Q: What does r2SCAN meta-GGA give for a (001)-oriented surface of C54 Ge<sub>2</sub>Ti (13.2 Å thick)?
A: The workfunction is 4.17 eV.

Q: What does DFT (PBEsol) give for a (111)-oriented surface of L12 AuCu<sub>3</sub> (4.3 Å thick)?
A: The workfunction is 5.11 eV.

Task: estimate the revPBE result for a (100)-oriented surface of Fe<sub>4</sub>Ni (C2/m) (5.7 Å thick).
Answer: workfunction 3.61 eV

Task: estimate the DFT (PBEsol) result for a (100)-oriented surface of FeB-type HfSi (Pnma) (13.6 Å thick).
Answer: workfunction 2.82 eV

Q: What does DFT (PBE) give for a (11-20)-oriented surface of delta′-NNb (9.0 Å thick)?
A: The workfunction is 3.87 eV.
In the lab, NNb (phase not stated) shows a work function of 3.92 eV.

Q: What does r2SCAN meta-GGA give for a (010)-oriented surface of Pd<sub>3</sub>Rb<sub>2</sub>Se<sub>4</sub> (Fddd) (11.1 Å thick)?
A: The workfunction is 4.23 eV.

Task: estimate the revPBE+D3(BJ) result for a (11-20)-oriented surface of CGe<sub>3</sub> (P3m1) (3.6 Å thick).
Answer: workfunction 4.42 eV

Task: estimate the r2SCAN meta-GGA result for the (001) surface of FeB-type MnB (Pnma) (8.1 Å film) (remark: doubtful).
Answer: workfunction 4.63 eV

Q: What does DFT (PBE) give for a (001)-oriented surface of MnSe (Fm-3m) (10.5 Å thick) (remark: not the ground state)?
A: The workfunction is 4.04 eV.

Task: estimate the DFT-LDA result for a sheet of 1T-TiSe2 (P-3m1) (1 layer).
Answer: workfunction 5.60 eV

Q: What does DFT (PBEsol) give for a (10-10)-oriented surface of STi (P6<sub>3</sub>/mmc) (8.3 Å thick)?
A: The workfunction is 3.95 eV.

Q: What does HSE06 hybrid DFT give for a (10-10)-oriented surface of Ag<sub>3</sub>AsCa<sub>3</sub>P<sub>2</sub> (P-62m) (18.1 Å thick) (remark: doubtful: the step to a band edge, which was taken from another method's bands, may not hold here)?
A: The workfunction is 2.60 eV.

Task: estimate the DFT (PBEsol) result for a (010)-oriented surface of CoFe<sub>3</sub>NiPd (Cm) (3.6 Å thick).
Answer: workfunction 4.74 eV

Q: What does DFT (PBE) give for the (100) surface of PdNiGeSi (Pmn21) (3.4 Å film)?
A: The workfunction is 4.65 eV.

Task: estimate the DFT-LDA result for a (010)-oriented surface of ordered Zr<sub>0.5</sub>Ti<sub>0.5</sub>Si<sub>2</sub> (Amm2) (5.4 Å thick).
Answer: workfunction 4.65 eV

Task: estimate the r2SCAN+D3(BJ) result for a sheet of CuSnO2 (P4mm) (1 layer) (remark: doubtful).
Answer: workfunction 5.32 eV